Relaxed structures from a DFT study of Sr on Al's site in In3AlAs4 (P-43m)

They can include metastable forms and reference structures, such as a clean host or a free molecule. Learned potentials proposed many of the starting structures, and made any amorphous part.

A periodic cell (Al11As48In36Sr, charge -1), relaxed in r2SCAN+rVV10:
96
Lattice="5.9727 11.9455 5.9727 5.9727 5.9727 -11.9455 -5.9727 11.9455 -5.9727" pbc="T T T"
As 1.495 19.463 -16.4
In 3.01 18.001 -14.906
As 1.443 16.501 -13.405
As 4.544 25.339 -13.357
Al 0.11 11.938 -12.047
In 3.004 14.953 -11.973
Al 0.013 17.906 -11.962
In 3.002 20.914 -11.953
As 1.462 13.37 -10.564
As 4.552 10.517 -10.525
As -1.423 16.488 -10.526
As 4.567 16.491 -10.53
As 1.436 19.351 -10.537
As 4.553 22.484 -10.527
As 7.388 25.356 -10.52
In -2.842 11.979 -9.105
In 3.001 11.949 -8.977
In 0 14.885 -9.005
In 5.993 14.934 -8.957
In 3.013 17.931 -8.981
In 8.939 17.995 -8.976
In 0.011 20.903 -8.968
In 5.98 20.902 -8.982
In 2.992 23.9 -8.961
In 5.994 8.997 -8.927
In 5.912 26.885 -8.941
As 1.46 16.432 -7.486
As 10.448 19.43 -7.453
As 7.463 22.471 -7.497
As 4.557 7.399 -7.412
As 1.437 10.518 -7.424
As 7.417 10.555 -7.382
As -1.433 13.386 -7.389
As 4.559 13.369 -7.408
As 7.428 16.492 -7.419
As 4.564 19.35 -7.407
As 1.445 22.456 -7.407
As 4.566 25.285 -7.386
Al 0.032 17.848 -6.081
Al 0.101 5.908 -5.994
In -2.845 8.837 -5.955
In 2.991 8.947 -5.994
Al 0.008 11.932 -5.99
Al 5.96 11.934 -5.961
In 3.005 14.929 -5.982
Al 5.998 17.908 -5.988
In 3.016 20.916 -5.956
In 8.945 20.927 -5.997
In 3.014 26.838 -5.966
In 8.924 14.915 -5.918
In -2.962 14.976 -5.914
As 1.429 19.252 -4.685
As 4.685 22.489 -4.669
As 1.442 7.4 -4.556
As 1.428 13.379 -4.563
As -1.38 16.538 -4.554
As 4.552 16.497 -4.553
As 7.406 19.355 -4.56
As -1.435 10.543 -4.537
As 4.531 10.506 -4.548
As 7.36 13.347 -4.534
As 10.443 16.438 -4.496
In -0.03 20.775 -3.126
In -2.94 6.003 -3.043
In 2.987 5.968 -2.992
In 0.007 8.96 -3.004
In 2.994 11.959 -2.995
In 0.017 14.949 -2.997
In 5.973 14.938 -2.983
In -2.97 17.936 -2.987
In 8.962 17.91 -2.998
In 3.007 17.972 -3.007
In 5.963 20.906 -3.006
As 2.153 21.748 -2.164
As 1.455 16.52 -1.456
As 1.439 4.533 -1.444
As -1.406 7.405 -1.436
As 4.556 7.393 -1.448
As 1.447 10.51 -1.449
As -1.376 13.392 -1.405
As 4.557 13.37 -1.424
As 7.459 16.442 -1.435
As 4.681 19.25 -1.43
Sr 0.462 23.492 -0.425
Al 0.016 5.957 -0.013
In 3.004 8.954 -0.006
Al 0.024 11.932 -0.014
Al 5.99 11.929 -0.001
In 2.997 14.945 -0.02
Al 0.024 17.925 -0.014
As 1.434 7.401 1.415
As 4.532 10.536 1.432
As 1.414 13.388 1.376
As 7.384 13.384 1.437
As 4.567 16.522 1.369
In 5.909 14.964 2.973

A periodic cell (Al11As48In36Sr, charge -1), relaxed in r2SCAN+rVV10:
96
Lattice="5.9727 11.9455 5.9727 5.9727 5.9727 -11.9455 -5.9727 11.9455 -5.9727" pbc="T T T"
As 1.427 16.48 -13.398
In 2.983 14.927 -11.961
Al -0.005 17.897 -11.961
In 2.985 20.903 -11.951
Sr 5.979 5.999 -11.908
As 4.535 10.5 -10.52
As 1.43 13.368 -10.534
As -1.438 16.484 -10.519
As 4.549 16.47 -10.525
As 1.42 19.339 -10.536
As 4.538 22.464 -10.518
In 2.99 11.942 -8.97
In -0.009 14.904 -8.973
In 5.976 14.915 -8.953
In 2.998 17.917 -8.984
In -0.002 20.894 -8.968
In 5.972 20.894 -8.97
In 2.978 23.884 -8.952
In 5.998 9.04 -8.875
In 5.936 26.791 -8.893
As 1.445 16.465 -7.45
As 4.545 7.388 -7.42
As 1.432 10.511 -7.414
As -1.436 13.363 -7.405
As 4.541 13.359 -7.393
As 7.416 16.47 -7.414
As 4.563 19.323 -7.412
As 1.426 22.446 -7.404
As 7.35 22.515 -7.438
As 7.403 10.593 -7.33
As 4.514 25.268 -7.337
In 2.977 8.927 -5.989
Al -0.009 11.926 -5.978
In 8.877 14.829 -5.953
In 2.982 14.921 -5.981
In -2.893 15.015 -5.956
Al 0.055 17.909 -6.026
Al 5.992 17.891 -5.98
In 3.022 20.904 -5.991
In 8.885 20.969 -6.016
Al 5.976 23.886 -5.974
Al 5.92 11.931 -5.922
As 1.418 13.367 -4.556
As 4.547 16.473 -4.553
As 1.476 19.303 -4.627
As 7.421 19.329 -4.561
As 4.609 22.439 -4.588
As 1.415 7.394 -4.549
As -1.446 10.508 -4.55
As 4.497 10.488 -4.532
As 7.32 13.324 -4.503
As -1.35 16.566 -4.546
As -4.282 13.658 -4.294
As 10.271 16.23 -4.325
In 0.032 20.812 -3.066
In 2.979 5.971 -2.988
In -0.01 8.954 -2.995
In 2.967 11.942 -2.976
In 0 14.93 -2.991
In 5.959 14.93 -2.957
In -2.979 17.919 -2.984
In 2.998 17.911 -3.001
In 5.994 20.883 -3.008
In 3.047 23.844 -3.048
In -2.923 11.969 -2.928
In 8.893 17.867 -2.927
As 1.636 22.229 -1.658
As 4.608 19.3 -1.464
As 1.43 4.53 -1.442
As -1.423 7.389 -1.429
As 4.558 7.387 -1.438
As 1.425 10.496 -1.427
As 4.541 13.35 -1.415
As -1.378 13.379 -1.382
As 1.433 16.492 -1.439
As 7.355 16.466 -1.363
As -1.422 19.343 -1.43
Al 0 5.948 -0.003
In 2.997 8.94 -0.001
Al 0.004 11.923 0
Al 5.972 11.917 0.016
In 2.981 14.921 -0.007
In 8.942 14.91 0.015
Al 0.005 17.915 0
Al 5.968 17.916 0.001
In 3.051 20.827 -0.043
As 1.423 7.387 1.418
As 4.538 10.495 1.438
As 1.384 13.375 1.378
As 7.392 13.356 1.441
As 4.51 16.543 1.375
As 1.426 19.357 1.42
In 2.93 11.96 2.922
In 5.942 14.998 2.904
In 2.978 17.924 2.976
As 4.316 13.609 4.304

A periodic cell (Al5As24In18Sr, net moment 1 μB), relaxed in HSE06:
48
Lattice="-5.9727 -5.9727 5.9727 -5.9727 5.9727 5.9727 -5.9727 0 -11.9455" pbc="T T T"
As -7.429 1.348 -7.48
In -8.977 2.919 -6.062
In -8.804 -2.857 -6.05
Al -5.933 0.036 -6.04
Sr -11.725 -5.476 -5.681
As -10.528 1.415 -4.56
As -4.561 1.457 -4.615
As -7.314 -1.349 -4.54
As -9.894 -3.955 -3.919
In -3.062 -0.036 -3.082
In -5.97 -2.975 -2.966
In -8.972 0.007 -3.017
In -12.026 2.901 -2.992
In -5.978 2.975 -3.017
In -12.022 -2.846 -2.831
As -7.412 1.434 -1.474
As -10.55 4.477 -1.459
As -4.53 -1.446 -1.432
As -10.513 -1.327 -1.352
As -13.413 1.341 -1.417
Al -5.962 0.025 -0.061
In -8.951 -2.95 0
In -8.966 2.955 -0.017
Al -11.967 0.039 0.088
As -13.407 -1.483 1.391
As -7.403 -1.357 1.369
As -4.535 1.395 1.395
As -7.423 4.491 1.426
As -10.517 1.449 1.467
In -6.042 -2.973 2.888
In -3.056 -0.13 2.947
In -8.963 -0.016 2.994
In -5.959 2.931 2.959
In -14.805 -0.124 3.118
As -7.608 -4.425 4.31
As -10.587 -1.392 4.517
As -7.41 1.408 4.534
As -4.535 4.445 4.49
As -4.613 -1.492 4.553
As -13.335 1.452 4.61
In -9.045 -2.982 5.881
Al -11.962 -0.015 6.026
Al -5.987 -0.014 5.971
In -8.991 2.92 5.983
As -7.408 -1.491 7.341
As -10.525 1.378 7.432
As -7.483 4.408 7.444
In -8.976 -0.126 8.939

A periodic cell (Al5As24In18Sr, charge -1), relaxed in HSE06:
48
Lattice="-5.9727 -5.9727 5.9727 -5.9727 5.9727 5.9727 -5.9727 0 -11.9455" pbc="T T T"
As -7.388 1.353 -7.487
In -8.856 -2.871 -5.997
Al -5.916 0.033 -6.036
In -8.928 2.889 -6.046
Sr -11.79 -5.673 -5.771
As -7.313 -1.336 -4.566
As -10.523 1.417 -4.552
As -4.548 1.467 -4.612
As -10.043 -4.074 -4.073
In -3.053 -0.014 -3.069
In -6.013 -2.973 -2.975
In -14.909 -0.101 -2.995
In -8.98 -0.027 -3.015
In -12.013 2.884 -2.951
In -5.982 2.982 -3.017
In -11.965 -2.876 -2.883
As -7.418 1.432 -1.482
As -10.527 4.49 -1.465
As -4.536 -1.453 -1.448
As -13.416 1.359 -1.373
As -10.543 -1.324 -1.348
Al -5.963 0.022 -0.08
In -8.96 -2.951 -0.037
In -8.971 2.958 -0.019
Al -11.966 0.037 0.1
As -7.413 -1.351 1.347
As -13.413 -1.47 1.414
As -4.521 1.383 1.363
As -7.425 4.489 1.435
As -10.522 1.461 1.479
In -6.034 -2.932 2.886
In -5.952 2.9 2.928
In -3.05 -0.103 2.97
In -8.967 -0.016 2.988
In -14.841 -0.042 3.082
As -7.614 -4.37 4.301
As -4.458 4.359 4.425
As -10.595 -1.382 4.526
As -7.415 1.411 4.53
As -4.606 -1.463 4.552
As -13.331 1.43 4.621
In -9.034 -2.945 5.895
Al -11.965 -0.006 6.043
Al -5.986 -0.007 5.97
In -9.026 2.895 5.983
As -7.396 -1.467 7.352
As -10.535 1.369 7.463
As -7.545 4.334 7.506

A periodic cell (Al5As24In18Sr, net moment 1 μB), relaxed in HSE06:
48
Lattice="-5.9727 -5.9727 5.9727 -5.9727 5.9727 5.9727 -5.9727 0 -11.9455" pbc="T T T"
As -7.419 1.343 -7.486
In -8.816 -2.854 -6.063
In -8.977 2.901 -6.071
Al -5.93 0.028 -6.039
Sr -11.686 -5.585 -5.646
As -10.535 1.41 -4.564
As -4.558 1.451 -4.608
As -7.324 -1.353 -4.549
As -9.903 -3.943 -3.931
In -3.046 -0.024 -3.068
In -5.973 -2.976 -2.982
In -8.98 0.002 -3.023
In -12.033 2.887 -2.989
In -5.991 2.969 -3.024
In -12.035 -2.845 -2.85
As -7.422 1.427 -1.477
As -10.554 4.478 -1.47
As -4.538 -1.448 -1.446
As -10.522 -1.337 -1.364
As -13.425 1.335 -1.416
Al -5.974 0.009 -0.068
In -8.962 -2.956 -0.007
In -8.98 2.95 -0.027
Al -11.978 0.025 0.078
As -13.421 -1.489 1.385
As -7.413 -1.371 1.368
As -4.543 1.388 1.372
As -7.438 4.49 1.413
As -10.528 1.44 1.454
In -6.052 -2.98 2.897
In -3.07 -0.115 2.945
In -5.978 2.912 2.929
In -8.975 -0.021 2.983
In -14.808 -0.111 3.112
As -7.569 -4.453 4.35
As -4.521 4.406 4.444
As -4.618 -1.484 4.541
As -10.591 -1.405 4.508
As -7.42 1.399 4.522
As -13.339 1.454 4.599
In -9.038 -2.99 5.87
Al -11.971 -0.027 6.011
Al -5.993 -0.016 5.963
In -9.019 2.898 5.965
As -7.419 -1.482 7.333
As -10.549 1.371 7.424
As -7.533 4.368 7.462
In -8.983 -0.116 8.921

A periodic cell (Al5As24In18Sr, charge +3), relaxed in HSE06 with forces of up to 0.12 eV/Å left:
48
Lattice="-5.9727 -5.9727 5.9727 -5.9727 5.9727 5.9727 -5.9727 0 -11.9455" pbc="T T T"
In -9.103 -0.029 -8.719
As -7.418 1.444 -7.402
As -10.583 -1.538 -7.233
In -8.841 -3.089 -5.975
Al -5.971 -0.04 -6.026
Al -11.913 0.005 -5.857
In -8.904 3.122 -5.932
As -10.402 -4.94 -4.914
As -4.559 1.457 -4.667
As -7.347 -1.473 -4.563
As -10.392 1.44 -4.575
As -13.392 -1.411 -4.465
As -13.794 4.02 -3.972
In -3.089 -0.033 -3.163
In -11.966 -3.072 -3.044
In -8.872 -0.024 -3.027
In -11.718 2.894 -2.895
In -14.917 0.004 -2.784
As -10.452 -1.504 -1.557
As -7.347 1.427 -1.458
As -4.447 -1.428 -1.418
As -13.219 1.38 -1.393
As -10.409 4.595 -1.446
As -16.502 -0.921 -0.85
In -8.913 -2.976 -0.065
Al -11.827 -0.088 -0.009
Al -5.912 0.042 -0.045
In -8.915 2.961 -0.041
Sr -1.3 0.092 0.064
As -7.37 -1.369 1.339
As -10.433 1.417 1.4
As -4.427 1.425 1.439
As -7.359 4.569 1.406
As -13.217 -1.469 1.461
In -5.857 -2.869 2.858
In -14.817 -0.033 2.911
In -6.097 2.867 2.87
In -11.862 2.972 2.949
In -11.859 -3.028 2.99
In -8.878 0.025 2.955
As -7.903 -3.968 3.985
As -10.549 -1.308 4.481
As -13.351 1.471 4.482
As -7.34 1.422 4.614
Al -11.978 0.054 5.923
In -9.08 -2.745 5.999
In -9.046 2.831 5.991
As -10.523 1.305 7.482

A periodic cell (Al5As24In18Sr, charge +3), relaxed in HSE06 with forces of up to 0.12 eV/Å left:
48
Lattice="-5.9727 -5.9727 5.9727 -5.9727 5.9727 5.9727 -5.9727 0 -11.9455" pbc="T T T"
In -9.111 -0.027 -8.699
As -7.423 1.453 -7.408
As -10.585 -1.543 -7.228
In -8.842 -3.091 -5.971
Al -5.982 -0.033 -6.031
Al -11.92 0 -5.859
In -8.907 3.13 -5.933
As -10.408 -4.941 -4.912
As -4.57 1.456 -4.677
As -7.343 -1.474 -4.564
As -10.385 1.428 -4.584
As -13.396 -1.411 -4.458
As -13.799 3.977 -3.925
In -3.101 -0.029 -3.174
In -11.957 -3.069 -3.041
In -8.865 -0.025 -3.026
In -11.686 2.872 -2.878
In -14.921 0.002 -2.779
As -10.447 -1.5 -1.554
As -7.346 1.435 -1.465
As -4.44 -1.432 -1.415
As -13.219 1.383 -1.396
As -10.408 4.605 -1.444
As -16.51 -0.906 -0.835
In -8.911 -2.971 -0.056
Al -5.916 0.042 -0.059
Al -11.822 -0.081 -0.013
In -8.913 2.968 -0.042
Sr -1.315 0.107 0.097
As -7.36 -1.362 1.333
As -10.427 1.418 1.397
As -4.415 1.407 1.424
As -7.358 4.566 1.412
As -13.213 -1.46 1.452
In -5.845 -2.852 2.838
In -14.813 -0.028 2.909
In -6.088 2.847 2.853
In -11.856 2.971 2.946
In -11.862 -3.03 2.982
In -8.878 0.018 2.952
As -7.906 -3.946 3.967
As -10.561 -1.31 4.475
As -13.35 1.477 4.484
As -7.338 1.419 4.607
Al -11.983 0.05 5.923
In -9.083 -2.734 6.002
In -9.05 2.813 5.995
As -10.531 1.295 7.482

A periodic cell (Al5As24In18Sr, charge +2, net moment 3 μB), relaxed in HSE06:
48
Lattice="-5.9727 -5.9727 5.9727 -5.9727 5.9727 5.9727 -5.9727 0 -11.9455" pbc="T T T"
In -9.065 0.016 -8.778
As -7.37 1.436 -7.428
As -10.497 4.543 -7.361
As -10.565 -1.483 -7.291
Al -5.977 -0.02 -6.008
In -8.938 2.996 -5.99
In -8.896 -3.001 -5.923
Al -11.966 0.016 -5.926
As -10.453 1.407 -4.556
As -4.577 1.466 -4.642
As -10.418 -4.51 -4.478
As -13.356 -1.436 -4.51
As -7.344 -1.429 -4.529
As -13.804 3.991 -4.007
In -3.076 -0.058 -3.173
In -11.891 -2.957 -2.953
In -8.909 -0.017 -2.997
In -14.913 -0.05 -2.917
In -11.772 2.832 -2.84
As -7.36 1.445 -1.47
As -10.478 -1.387 -1.416
As -4.46 -1.432 -1.433
As -13.362 1.373 -1.368
As -10.453 4.55 -1.413
Al -5.924 0.038 -0.072
In -8.931 -2.97 -0.035
In -8.914 2.952 -0.007
Al -11.917 -0.02 0.058
Sr -0.771 0.065 0.075
As -7.375 -1.354 1.329
As -13.356 -1.451 1.437
As -10.473 1.433 1.43
As -4.455 1.397 1.403
As -7.354 4.506 1.422
In -5.849 -2.843 2.822
In -11.921 -2.987 2.96
In -14.88 -0.01 2.994
In -8.908 0.01 2.955
In -11.886 2.986 2.977
In -5.887 2.975 2.969
As -7.847 -4.027 4.004
As -10.554 -1.35 4.484
As -7.34 1.422 4.506
As -13.349 1.47 4.528
In -9.024 2.808 5.913
In -9.055 -2.815 6.008
Al -11.992 0.005 5.95
As -10.533 1.328 7.431

A periodic cell (Al5As24In18Sr, charge +1), relaxed in HSE06:
48
Lattice="-5.9727 -5.9727 5.9727 -5.9727 5.9727 5.9727 -5.9727 0 -11.9455" pbc="T T T"
As -7.468 1.353 -7.43
In -8.791 -2.953 -5.998
Al -5.964 -0.002 -6.039
In -9.018 2.959 -6.042
Sr -11.943 -5.098 -5.939
As -10.529 1.398 -4.567
As -4.589 1.448 -4.644
As -13.336 4.528 -4.576
As -7.321 -1.393 -4.51
As -9.992 -4.147 -4.009
In -3.117 -0.151 -3.145
In -14.926 -0.178 -2.974
In -8.973 -0.006 -3.025
In -12.004 2.935 -3.035
In -5.983 2.955 -3.027
In -11.979 -2.941 -2.817
As -13.375 1.347 -1.459
As -7.41 1.416 -1.466
As -4.525 -1.48 -1.402
As -10.506 -1.349 -1.368
As -10.546 4.455 -1.434
Al -5.952 0.023 -0.062
In -8.954 -2.955 -0.003
In -8.959 2.933 -0.006
Al -11.966 0.023 0.07
As -13.397 -1.486 1.398
As -7.41 -1.36 1.378
As -7.383 4.454 1.431
As -10.51 1.424 1.465
As -4.545 1.358 1.46
In -5.939 -2.961 2.828
In -3.002 -0.181 2.963
In -8.947 -0.007 3.017
In -5.918 2.948 3.035
In -11.936 2.959 3.024
In -14.814 -0.161 3.128
As -7.892 -4.192 4.037
As -10.601 -1.391 4.505
As -4.576 -1.544 4.578
As -13.336 1.443 4.627
As -7.387 1.395 4.559
As -4.593 4.548 4.579
In -9.123 -2.957 5.976
Al -5.974 -0.054 5.973
Al -11.964 -0.011 6.033
In -8.906 2.953 6.026
As -7.374 -1.548 7.363
As -10.457 1.351 7.416

A periodic cell (Al5As24In18Sr, charge +1), relaxed in HSE06:
48
Lattice="-5.9727 -5.9727 5.9727 -5.9727 5.9727 5.9727 -5.9727 0 -11.9455" pbc="T T T"
As -10.549 -1.539 -7.364
As -7.47 1.352 -7.426
In -8.777 -2.936 -6.015
Al -5.965 -0.002 -6.034
In -9.009 2.956 -6.027
Sr -11.948 -5.155 -5.945
As -10.526 1.393 -4.561
As -4.585 1.442 -4.629
As -13.354 4.511 -4.56
As -7.323 -1.394 -4.51
As -9.97 -4.119 -3.988
In -3.135 -0.163 -3.156
In -14.918 -0.167 -2.976
In -8.968 -0.005 -3.018
In -11.99 2.936 -3.025
In -5.988 2.955 -3.022
In -11.995 -2.928 -2.804
As -13.369 1.349 -1.46
As -7.408 1.415 -1.465
As -4.533 -1.479 -1.4
As -10.5 -1.358 -1.369
As -10.542 4.461 -1.428
Al -5.961 0.019 -0.055
In -8.957 -2.972 -0.007
In -8.96 2.929 -0.006
Al -11.96 0.021 0.064
As -13.39 -1.484 1.398
As -7.42 -1.373 1.377
As -7.384 4.46 1.422
As -10.511 1.422 1.465
As -4.552 1.358 1.46
In -5.916 -2.943 2.812
In -3.008 -0.169 2.968
In -8.951 -0.004 3.011
In -5.933 2.947 3.024
In -11.933 2.959 3.019
In -14.794 -0.167 3.143
As -7.928 -4.147 3.999
As -10.595 -1.396 4.503
As -13.334 1.435 4.619
As -7.391 1.391 4.555
As -4.576 4.528 4.562
In -9.138 -2.94 6
Al -11.956 -0.01 6.029
Al -5.975 -0.046 5.974
In -8.915 2.951 6.013
As -7.371 -1.544 7.364
As -10.45 1.35 7.414

A periodic cell (Al5As24In18Sr, charge +1, net moment 2 μB), relaxed in DD-RSH-CAM:
48
Lattice="-5.9727 -5.9727 5.9727 -5.9727 5.9727 5.9727 -5.9727 0 -11.9455" pbc="T T T"
As -7.459 1.344 -7.433
In -8.788 -2.92 -6.027
Al -5.958 0.001 -6.035
In -8.997 2.947 -6.026
Sr -11.948 -5.224 -5.945
As -10.524 1.395 -4.559
As -4.573 1.426 -4.612
As -7.317 -1.384 -4.522
As -9.978 -4.098 -4
In -3.114 -0.168 -3.124
In -14.915 -0.159 -2.968
In -8.971 -0.018 -3.012
In -11.992 2.93 -3.019
In -5.979 2.957 -3.017
In -12.001 -2.919 -2.81
As -7.412 1.418 -1.47
As -4.54 -1.484 -1.391
As -10.509 -1.358 -1.353
As -13.371 1.346 -1.445
As -10.548 4.463 -1.433
Al -5.965 0.028 -0.064
In -8.958 -2.985 -0.005
In -8.962 2.936 -0.006
Al -11.955 0.029 0.072
As -13.382 -1.488 1.39
As -7.41 -1.369 1.358
As -4.546 1.352 1.446
As -7.379 4.461 1.426
As -10.506 1.423 1.47
In -5.91 -2.933 2.813
In -3.01 -0.162 2.964
In -8.948 -0.02 3.005
In -5.93 2.941 3.016
In -11.941 2.96 3.015
In -14.812 -0.169 3.114
As -7.92 -4.122 4.009
As -10.602 -1.386 4.517
As -4.587 -1.519 4.582
As -13.347 1.423 4.604
As -7.393 1.393 4.551
As -4.571 4.514 4.561
In -9.128 -2.923 6.013
Al -11.966 -0.005 6.03
Al -5.976 -0.026 5.973
In -8.928 2.939 6.012
As -7.363 -1.523 7.363
As -10.462 1.339 7.421
As -7.389 4.496 7.387

A periodic cell (Al5As24In18Sr, net moment 1 μB), relaxed in DD-RSH-CAM:
48
Lattice="-5.9727 -5.9727 5.9727 -5.9727 5.9727 5.9727 -5.9727 0 -11.9455" pbc="T T T"
As -7.429 1.342 -7.48
In -8.806 -2.86 -6.051
In -8.98 2.92 -6.066
Al -5.932 0.037 -6.043
Sr -11.718 -5.46 -5.673
As -10.53 1.413 -4.563
As -4.562 1.455 -4.619
As -7.31 -1.345 -4.546
As -9.89 -3.951 -3.914
In -3.064 -0.041 -3.083
In -5.975 -2.975 -2.965
In -8.973 0.003 -3.019
In -12.028 2.901 -2.995
In -5.978 2.975 -3.018
In -12.023 -2.848 -2.833
As -7.411 1.43 -1.473
As -10.556 4.477 -1.457
As -4.533 -1.445 -1.428
As -13.411 1.336 -1.416
As -10.519 -1.322 -1.349
Al -5.961 0.027 -0.062
In -8.951 -2.948 -0.003
In -8.967 2.954 -0.018
Al -11.968 0.04 0.091
As -13.406 -1.483 1.385
As -7.399 -1.353 1.365
As -4.537 1.392 1.394
As -7.419 4.492 1.423
As -10.519 1.448 1.467
In -6.04 -2.974 2.889
In -3.055 -0.135 2.945
In -8.963 -0.018 2.994
In -5.957 2.932 2.962
In -14.808 -0.127 3.115
As -7.602 -4.434 4.315
As -10.591 -1.389 4.521
As -7.407 1.406 4.537
As -4.549 4.457 4.504
As -4.617 -1.49 4.556
As -13.334 1.446 4.613
In -9.044 -2.984 5.882
Al -11.961 -0.015 6.029
Al -5.986 -0.014 5.971
In -8.988 2.921 5.984
As -7.405 -1.489 7.337
As -10.524 1.375 7.431
As -7.47 4.419 7.431
In -8.977 -0.131 8.942

A periodic cell (Al5As24In18Sr, charge -1), relaxed in DD-RSH-CAM:
48
Lattice="-5.9727 -5.9727 5.9727 -5.9727 5.9727 5.9727 -5.9727 0 -11.9455" pbc="T T T"
As -7.387 1.347 -7.487
In -8.856 -2.87 -6.002
Al -5.914 0.035 -6.038
In -8.929 2.888 -6.047
Sr -11.787 -5.666 -5.766
As -7.309 -1.332 -4.572
As -10.525 1.415 -4.554
As -4.548 1.465 -4.614
As -10.04 -4.072 -4.071
In -3.053 -0.017 -3.068
In -6.017 -2.973 -2.975
In -14.91 -0.103 -2.993
In -8.981 -0.031 -3.016
In -12.014 2.883 -2.952
In -5.981 2.982 -3.018
In -11.969 -2.875 -2.882
As -7.417 1.428 -1.483
As -10.532 4.491 -1.464
As -4.54 -1.451 -1.445
As -13.414 1.354 -1.369
As -10.549 -1.32 -1.343
Al -5.963 0.023 -0.082
In -8.96 -2.95 -0.04
In -8.971 2.957 -0.02
Al -11.967 0.039 0.104
As -7.409 -1.347 1.342
As -13.412 -1.469 1.409
As -4.522 1.38 1.361
As -7.422 4.49 1.432
As -10.524 1.46 1.48
In -6.033 -2.932 2.885
In -5.952 2.9 2.929
In -3.05 -0.105 2.967
In -8.966 -0.018 2.988
In -14.841 -0.047 3.082
As -7.607 -4.377 4.307
As -4.469 4.367 4.435
As -10.599 -1.378 4.53
As -7.412 1.409 4.532
As -4.611 -1.46 4.554
As -13.329 1.424 4.624
In -9.033 -2.946 5.896
Al -11.964 -0.006 6.046
Al -5.986 -0.005 5.971
In -9.026 2.896 5.981
As -7.394 -1.464 7.348
As -10.535 1.366 7.463
As -7.536 4.341 7.496

A periodic cell (Al5As24In18Sr, net moment 1 μB), relaxed in DD-RSH-CAM:
48
Lattice="-5.9727 -5.9727 5.9727 -5.9727 5.9727 5.9727 -5.9727 0 -11.9455" pbc="T T T"
As -7.419 1.337 -7.486
In -8.817 -2.857 -6.065
In -8.979 2.901 -6.074
Al -5.928 0.03 -6.041
Sr -11.678 -5.573 -5.636
As -7.32 -1.349 -4.554
As -10.537 1.408 -4.567
As -4.559 1.449 -4.611
As -9.899 -3.939 -3.927
In -3.046 -0.026 -3.067
In -5.977 -2.976 -2.982
In -8.981 -0.001 -3.024
In -12.035 2.887 -2.991
In -5.991 2.969 -3.025
In -12.036 -2.847 -2.852
As -7.42 1.423 -1.476
As -10.56 4.478 -1.47
As -4.54 -1.446 -1.443
As -10.527 -1.333 -1.36
As -13.423 1.329 -1.414
Al -5.973 0.01 -0.069
In -8.962 -2.955 -0.01
In -8.982 2.95 -0.028
Al -11.979 0.026 0.081
As -13.421 -1.489 1.38
As -7.409 -1.367 1.364
As -4.544 1.386 1.369
As -7.436 4.491 1.41
As -10.531 1.438 1.454
In -6.051 -2.98 2.898
In -3.07 -0.118 2.943
In -5.978 2.913 2.93
In -8.974 -0.022 2.983
In -14.811 -0.113 3.109
As -7.56 -4.464 4.358
As -4.623 -1.482 4.545
As -10.595 -1.402 4.511
As -7.417 1.397 4.525
As -4.534 4.416 4.455
As -13.337 1.45 4.602
In -9.037 -2.991 5.87
Al -11.971 -0.027 6.013
Al -5.993 -0.015 5.963
In -9.018 2.899 5.964
As -7.417 -1.48 7.328
As -10.551 1.368 7.424
As -7.523 4.377 7.451
In -8.984 -0.119 8.923

A periodic cell (Al5As24In18Sr, charge +3), relaxed in DD-RSH-CAM:
48
Lattice="-5.9727 -5.9727 5.9727 -5.9727 5.9727 5.9727 -5.9727 0 -11.9455" pbc="T T T"
In -9.113 -0.028 -8.7
As -7.411 1.446 -7.401
As -10.596 -1.539 -7.21
In -8.845 -3.098 -5.971
Al -5.981 -0.041 -6.027
In -8.916 3.128 -5.945
Al -11.92 0.007 -5.845
As -10.441 -4.955 -4.934
As -4.565 1.452 -4.681
As -7.341 -1.476 -4.564
As -10.388 1.432 -4.581
As -13.389 -1.411 -4.458
As -13.806 4.009 -3.953
In -3.084 -0.035 -3.175
In -11.951 -3.095 -3.066
In -8.867 -0.027 -3.022
In -11.707 2.896 -2.895
In -14.932 -0.011 -2.777
As -10.463 -1.505 -1.56
As -7.335 1.425 -1.453
As -4.431 -1.418 -1.405
As -13.22 1.371 -1.394
As -10.41 4.604 -1.434
As -16.554 -0.922 -0.848
In -8.912 -2.967 -0.062
Al -11.829 -0.09 -0.014
Al -5.9 0.05 -0.041
In -8.908 2.96 -0.035
Sr -1.36 0.092 0.07
As -7.348 -1.367 1.333
As -10.434 1.407 1.394
As -4.418 1.427 1.441
As -7.34 4.567 1.406
As -13.22 -1.463 1.452
In -5.835 -2.876 2.857
In -14.831 -0.027 2.901
In -6.046 2.909 2.905
In -11.853 -3.026 2.985
In -8.857 0.029 2.951
In -11.847 2.976 2.955
As -7.908 -3.958 3.975
As -10.553 -1.289 4.475
As -13.355 1.475 4.477
As -7.313 1.426 4.613
Al -11.989 0.056 5.913
In -9.082 -2.732 5.997
In -9.037 2.816 5.988
As -10.526 1.284 7.469

A periodic cell (Al5As24In18Sr, charge +2, net moment 3 μB), relaxed in DD-RSH-CAM:
48
Lattice="-5.9727 -5.9727 5.9727 -5.9727 5.9727 5.9727 -5.9727 0 -11.9455" pbc="T T T"
In -9.05 0.001 -8.767
As -7.365 1.445 -7.423
As -10.565 -1.482 -7.271
As -10.548 4.58 -7.318
Al -5.992 -0.023 -6.01
In -8.951 3.008 -6.002
In -8.92 -3.027 -5.9
Al -11.967 0.018 -5.919
As -4.591 1.464 -4.655
As -10.441 1.397 -4.558
As -10.489 -4.568 -4.529
As -13.349 -1.43 -4.502
As -7.341 -1.443 -4.53
As -13.787 3.979 -3.994
In -3.069 -0.046 -3.18
In -11.86 -2.97 -2.964
In -8.897 -0.023 -2.992
In -14.928 -0.066 -2.9
In -11.754 2.828 -2.839
As -7.349 1.444 -1.46
As -10.485 -1.377 -1.412
As -4.44 -1.426 -1.421
As -13.368 1.37 -1.362
As -10.454 4.559 -1.404
Al -5.908 0.039 -0.072
In -8.931 -2.962 -0.03
In -8.911 2.955 -0.002
Al -11.915 -0.015 0.062
Sr -0.886 0.066 0.053
As -7.355 -1.352 1.326
As -13.363 -1.439 1.431
As -10.469 1.427 1.43
As -4.427 1.389 1.391
As -7.339 4.506 1.425
In -5.823 -2.853 2.828
In -11.918 -2.984 2.958
In -14.904 0.006 2.978
In -8.889 0.011 2.953
In -11.869 2.986 2.987
In -5.846 2.976 2.966
As -7.857 -3.996 3.975
As -10.564 -1.33 4.476
As -7.314 1.426 4.504
As -13.356 1.472 4.521
Al -12.006 0.009 5.945
In -9.005 2.797 5.926
In -9.046 -2.796 5.992
As -10.532 1.308 7.423
